When the point defect C(Al) in wurtzite AlN (P6_3mc, no. 186) (charge state +2, Cs symmetry) is calculated with r²SCAN, the average C–N bond length over 3 bonds to the defect C is 1.417 angstrom and the total magnetic moment (spin contribution) is 1 Bohr magnetons.
We ran rev-vdW-DF2 on the transition state for diffusion of C into the Si-terminated C49-TiSi2(021) surface (axes a < c < b, 1.2 C atoms/nm², between its most stable site up to 2.37 Å deep and that 2.37 to 4.73 Å deep) (remark: the real surface would probably be partly covered by its own adatoms) and found that its frozen-host vibration frequency of the carbon atom for the softer of its two modes transverse to the path is 450 cm⁻¹ and its frozen-host vibration frequency of the carbon atom for the harder of its two modes transverse to the path is 797 cm⁻¹.
When interstitial platinum diffusion in β-SiC (path: the lowest for long-range travel, charge +2) is calculated with HSE06 (remark: not checked against measurements), the migration energy ΔE_m is 2.02 eV.
When the reaction Al(CH3CH(CH2)CH3)2Cl* → Al(CH3CH(CH2)CH3)2* + Cl* on Al-terminated NiAl(100) is calculated with rev-vdW-DF2, the r(Al···Cl) of the scissile bond in the transition structure is 3.30 angstrom, the imaginary frequency of the transition state (magnitude, rigid slab) is 51 cm⁻¹ and the ΔZPE‡ (forward) is -0.01 eV.
When a shorted FeCAP made of (001)-oriented Pca21 HfO2 and (111)-oriented, titanium-terminated TiN electrodes (8 cation planes thick, rock-salt TiN strained to fit the film, abrupt single-domain model, polarization counted from cubic fluorite, with 1/2 O removed for each outermost cation at its top interface, polarized toward the top interface) is calculated with r2SCAN+rVV10 (remark: not checked against measurements), the normalized out-of-plane polarization P/P_bulk in the middle of the film is 88 %.
When an O atom (bonded to 2 In and 1 Zn; to 3 In and 1 Zn without the defect; 2.84 Å from the defect) at an O vacancy (charge +2; the missing O was bonded to 1 In and 2 Zn; nearest metals In at 2.2 Å, Zn at 2.7 Å, Zn at 2.8 Å, Zn at 2.8 Å and Zn at 3.0 Å) in a-In–Ga–Zn–O with cation ratio In:Ga:Zn = 5:1:6 is calculated with r²SCAN (remark: such values missed their lab check; a learned potential made the glass; includes a lasting rearrangement of the glass), the C_Q (e²qQ/h) of ¹⁷O is 2.78 MHz and the EFG asymmetry parameter η is 0.11.
When a Fe monomer on bare GaN(10-10) is calculated with transition-state theory on r2SCAN+rVV10 (remark: this method missed its lab check on barriers; a lower site may have been missed; the adatom is metastable, as it's lower once it enters or rearranges the surface), the per-path rate constant for hopping in the direction with the second-lowest barrier at 25 °C is 2.6e-12 s⁻¹, the per-path rate constant for hopping in the direction with the second-lowest barrier at 100 °C is 2e-07 s⁻¹, the per-path rate constant for hopping in the direction with the second-lowest barrier at 250 °C is 0.078 s⁻¹ and the per-path rate constant for hopping in the direction with the second-lowest barrier at 400 °C is 98 s⁻¹.
When the reaction Ta-O + H2S → Ta-SH + H-O of one molecule with one Ta-O bond in a-Ta2O5 (attack on the Ta of an TaO6 unit at one 1.84 Å bond chosen for a low saddle point, leaving O shared by 2 Ta with a bridging angle of 141°) is calculated with r2SCAN+rVV10 (remark: a learned potential made the glass; other bonds change too; the attacked bond doesn't fully break), the ZPE correction to the reaction energy (from the gas-phase molecule and pristine glass) is 0.18 eV.
We ran HSE06-D3(BJ)//r2SCAN+rVV10 on the reaction O-H* + AlCl3 → O-AlCl2* + HCl (first ligand exchange) on hydroxylated α-Al2O3(0001) surface with 5.1 nm⁻² terminal and 5.1 nm⁻² bridging OH (1.37 nm² supercell) and found that its theoretical thin-slab band gap including surface states before the reaction is 6.73 eV, its slab HOMO energy vs. vacuum before reaction is -8.36 eV, its energy of the slab's lowest unoccupied state relative to the vacuum level before reaction is -1.63 eV, its theoretical band gap of the thin slab after the reaction step (surface states included, any gas-phase product removed) is 6.38 eV, its vacuum-referenced highest occupied level of the reacted slab once any volatile product has desorbed is -8.35 eV and its energy of the slab's lowest unoccupied state relative to the vacuum level after reaction and removal of any gas-phase product is -1.96 eV.
When the reaction Ru(C6H6)(chd)* → Ru(chd)* + C6H6* on Ru(10-15) precovered with 11.8 H per nm² (1.69 nm² cell, chd: 1,3-cyclohexadiene) is calculated with rev-vdW-DF2 (remark: this method missed its lab check on clean surfaces' barriers; an adsorbate's ring lies on the surface, and has nearly left its metal), the energy barrier for the surface reaction from the adsorbed initial state is 0.41 eV.
When H_i defect in amorphous Al-Sn-Zn oxide, cation ratio Al:Sn:Zn = 1:2:4 (q = -1, d(H–Zn) = 1.60 Å, 1.71 Å, d_min(H···O) = 2.28 Å) is calculated with r²SCAN (remark: a learned potential made the glass; this method's wavenumbers just missed their lab check), the highest harmonic vibrational frequency of H is 1741 cm⁻¹ and the net charge on H by Bader partitioning is -0.41 e.
We ran DD-PBE0 on HSE06 geometries on the point defect Mn(La) in A-La2O3 (charge +2, spin 1, about C3v symmetry, nucleus: La with 7 O at 2.32 to 2.85 Å, 3.43 Å from the atom with the most spin, mean of 3 alike) (remark: hardly checked against measurements for such a metal; the isotropic part lacks core polarization) and found that its ¹³⁹La isotropic hyperfine coupling constant is 19.3 MHz and its anisotropic ¹³⁹La hyperfine coupling constant b (A∥ = a + 2b) is 2.52 MHz.
We ran ωB97M-V//ωB97X-D3(BJ) on gaseous Ni(PH3) (name: (phosphine)nickel) (remark: not checked against measurements; unsure, as CCSD(T) disagrees; the double hybrid and the other functionals disagree) and found that its adiabatic EA (anion relaxes to weakly associated fragments) is 0.47 eV.
When antipolar orthorhombic (Pbca) HfO2 with Y on 6.25% of the cation sites, Gd on 6.25% of the cation sites and compensating vacancies on 3.12% of the O sites (stress-free, one quasi-random Hf28Y2Gd2O62 cell) is calculated with HSE06 on r2SCAN+rVV10 geometries (remark: not checked against measurements; 4f levels left out), the theoretical energy band gap (counting any defect levels) is 5.69 eV.
We ran HSE06 on the Ta(Hf)-C(O) complex in monoclinic HfO2 (ground-state structure at each charge state q) (remark: the supercell may bias an open shell's anisotropy; not checked against measurements) and found that its shift of the defect formation energy on -1.5% hydrostatic volume change, q = +2, Fermi level pinned at the valence band maximum is 4 meV, its shift of the defect formation energy on +1.5% hydrostatic volume change, q = +2, Fermi level pinned at the valence band maximum is -25 meV, its change in defect formation energy at -2% biaxial strain in the (001) plane for charge state +2, with the Fermi level at the VBM is -130 meV, its change in defect formation energy at +2% biaxial strain in the (001) plane for charge state +2, with the Fermi level at the VBM is -24 meV, its ΔE_f (q = +2, E_F = E_VBM) at -1% strain under uniaxial stress along [100] is -44 meV and its ΔE_f (q = +2, E_F = E_VBM) at +1% strain under uniaxial stress along [100] is 38 meV.
When the band of the symmetric C-H stretch of CH3 bonded to C (4 modes per cell) at the reacting site after the step Si-H* + Ir(acac)3 → Si-Ir(acac)2* + Hacac on H-terminated Si(100)-(2×1) (one H per dimer atom) (cell area 1.2 nm²) is calculated with GGA-PBEsol (remark: the product may have lower forms), the mean length of the bonds involved in the stretch is 1.104 angstrom.